Calculated properties

## ScTiCo2Si2(001) surface (P2_1/m, no. 11)
r2SCAN results
surface energy: 1.58 J/m²